{"formula": "NH2 adsorbed on Mo(110) already carrying 4.5 N(CH3)2 adsorbates per square nanometre", "case": "slab area 1.12 × 10⁻¹⁴ cm² per cell", "xc": "optB88-vdW//rev-vdW-DF2", "remark": "the same calculation in rev-vdW-DF2 missed its lab check on clean surfaces; the layer rearranges into a higher form than its reference, and a lower one may exist", "reaction energy of formation from gaseous NH3 and gaseous H2 [eV]": -0.91, "ΔE_ads relative to the clean surface (positive = weaker adsorption) [eV]": 0.36}
{"formula": "N adatom on Ru(10-11)", "xc": "RPBE//rev-vdW-DF2", "remark": "the same calculation in rev-vdW-DF2 missed its lab check", "reaction energy of formation from gaseous NH3 and gaseous H2 [eV]": 0.11}
{"formula": "H_i in the interfacial region of Si3N4 on Si(001)", "case": "0.5 Å into the Si from interface 1, bonded to 1 N at charge +1, bonded to 2 Si at charge -1, Fermi level at the VBM of Si, against H2 molecules", "xc": "HISS", "remark": "one site in one model; the H stays a proton, with its electrons on the stack's own atoms; not checked against measurements", "formation energy (q = 0) [eV]": 1.03}
{"formula": "oxygen vacancy (V_O) close to the interface between amorphous Al2O3 and amorphous InGaZnO4", "case": "with the Fermi level at the a-InGaZnO4 VBM and O2 molecules as reference state, 4.3 Å into a-Al2O3 from interface 1, 4 aluminum neighbors", "xc": "r²SCAN", "remark": "one site in one model; includes a wider rearrangement of the stack; a lower structure may be missing; not checked against measurements", "formation energy (q = +2) [eV]": 0.74}
{"formula": "adsorbed CNH on Co(0001)", "xc": "r2SCAN+rVV10//rev-vdW-DF2", "remark": "the same calculation in rev-vdW-DF2 missed its lab check", "ΔE_f (vs. CH4(g), NH3(g), H2(g)) [eV]": 2.19}
{"formula": "Mo(PF3)3 on tetragonal MoSi2(112) with Si termination", "xc": "r2SCAN+rVV10//rev-vdW-DF2", "remark": "the same calculation in rev-vdW-DF2 missed its lab check", "formation energy w.r.t. Mo(s) + HF(g) + PH3(g) + H2(g) [eV]": -8.31}
{"formula": "Al(CH3)2Cp adsorbed on Al/Ir-terminated IrAl(110)", "xc": "r2SCAN+rVV10//rev-vdW-DF2", "remark": "the same calculation in rev-vdW-DF2 missed its lab check", "formation energy (against Al(CH3)2Cp(g)) [eV]": -3.63, "formation energy with Al(s), CH4(g) and H2(g) as reference states [eV]": 4.26}
{"formula": "F on O's site in amorphous In-Zn oxide (In:Zn = 1:3)", "case": "at an O site originally bonded to Zn at 1.98 Å, Zn at 2.03 Å, Zn at 2.04 Å, In at 2.06 Å, Fermi level at the conduction band minimum, against ½F2 and ½O2", "xc": "HSE06 (relaxed in HSE06)", "remark": "a learned potential made the glass; not checked against measurements; one site in one model", "defect formation energy, q = +1 [eV]": -1.51}
{"formula": "CH3N(CH2)CHCN(CH2)CH3 adsorbate on Ni-terminated δ-Ni2Si(100) (lattice axes b < a < c)", "xc": "RPBE//rev-vdW-DF2", "remark": "the same calculation in rev-vdW-DF2 missed its lab check", "ΔE_f (vs. CH4(g), NH3(g), H2(g)) [eV]": 9.25}
{"formula": "Al(CH3)3I adsorbed on Al-terminated Al3Ti(110)", "xc": "RPBE//rev-vdW-DF2", "remark": "the same calculation in rev-vdW-DF2 missed its lab check", "formation energy w.r.t. Al(s) + CH4(g) + HI(g) + H2(g) [eV]": 0.92}
{"formula": "Si-terminated C49-TiSi2(021) slab (cell edges a < c < b) with adsorbed CH", "xc": "rev-vdW-DF2", "remark": "this method missed its lab check", "reaction energy of formation from gaseous CH4 and gaseous H2 [eV]": 0.67}
{"formula": "CH3C(CH)C(CH2)CH2 adsorbed on the (100) facet of RuAl with Al as the terminating layer", "xc": "RPBE//rev-vdW-DF2", "remark": "the same calculation in rev-vdW-DF2 missed its lab check", "reaction energy of formation from gaseous CH4 and gaseous H2 [eV]": 6.66}
{"formula": "CH3NCH adsorbed on Sc/Si-terminated ScSi(010) (axes c < a < b)", "xc": "r2SCAN+rVV10//rev-vdW-DF2", "remark": "the same calculation in rev-vdW-DF2 missed its lab check", "ΔE_f (vs. CH4(g), NH3(g), H2(g)) [eV]": 2.12}
{"formula": "Ni(EtCp) adsorbed on Ni/Si-terminated NiSi(111)", "xc": "rev-vdW-DF2", "remark": "this method missed its lab check", "formation energy with Ni(s), CH4(g) and H2(g) as reference states [eV]": 4.96}
{"formula": "oxygen interstitial (O_i) in a-In-Ga-Zn-O with In:Ga:Zn = 3:2:1", "case": "at a site where it rests at charge 0 as a peroxide ion, with O bonded to In at 2.14 Å, In at 2.14 Å, and O bonded to Zn at 1.96 Å, In at 2.24 Å, Zn at 2.30 Å, Fermi level at the conduction band minimum, against ½O2", "xc": "r²SCAN", "remark": "a learned potential made the glass; not checked against measurements, and a related check on crystals missed; a single hole may be bound too weakly; one site in one model", "defect formation energy, q = -1 [eV]": 0.08}
{"formula": "self-trapped holes (a peroxide at charge +2) in amorphous Ga-Zn oxide (Ga:Zn = 1:5)", "case": "on atoms within a few Å of an O site at the top of the valence band, originally bonded to Zn at 1.89 Å, Zn at 1.90 Å, Zn at 1.92 Å, Fermi level at the conduction band minimum, against the perfect film", "xc": "HISS", "remark": "a learned potential made the glass; not checked against measurements, and a related check on crystals missed; a single hole may be bound too weakly; one site in one model", "defect formation energy, q = +1 [eV]": 2.59}